Calculated properties

| Crystal | Space group | Case | Theory | Remark | Result |
|---|---|---|---|---|---|
| Ru₂AlCu | R3̄m | - | DFT-r2SCAN | - | V/N 13.3 Å³ per atom |
| Nb₃B₄ | Immm | (100) biaxial strain, ε = -0.8% | DFT-r2SCAN | without LO-TO splitting | highest-frequency Γ mode without LO–TO splitting 774 1/cm |
| MgCu2InGaS5 | Cm | - | r2SCAN+D3(BJ) | - | hole effective mass mh* harmonically averaged over directions 0.544 m₀ |
| SrFeIrSe6 | P312 | - | DFT-r2SCAN | - | near-Fermi-level density of states (DOS, window half-width ≈ 0.2 eV) 0.373 states/eV per atom; spin polarization around the Fermi energy -51.07 %; maximum local spin moment 3.106 Bohr magnetons |
| Ti4In3 | P6/mmm | - | rMS-RPBEl | - | near-Fermi-level density of states (DOS, window half-width ≈ 0.2 eV) 0.507 states/eV per atom |
| ZrFe₄Au | F4̄3m | (001) biaxial strain, ε = -1% | MACE-MPA-0 (machine-learned potential) | - | frequency of the lowest Γ-point optical mode (negative values denote imaginary frequencies) 97.27 1/cm |
| MoPd | Pmma | - | PET-OMAD-S (machine-learned potential) | - | V/N 14.7 Å³ per atom |
| Ta₂Nb₂GeSi | P4mm | - | PBEsol+DMFT | - | highest long-lived on-site d-electron moment in the paramagnetic (PM) phase 0.032 Bohr magnetons; maximum instantaneous local moment of a d shell 1.702 Bohr magnetons; quasiparticle mass enhancement factor m*/mb 1.033 |